Simulation summary

Crystal, Functional, Remark, Reaction enthalpy at 298 K [kJ/mol]
gas-phase reaction Sn(NEtMe)4 + H2O → Sn(NEtMe)3(OH) + HNEtMe, ωB97M(2)//PBE0-D3(BJ), not checked against measurements, -31.5
the gas-phase reaction Mo(OMe)6 + NH3 → Mo(NH2)(OMe)5 + MeOH, r²SCAN-D4//PBE0-D3(BJ), not checked against measurements, 52.5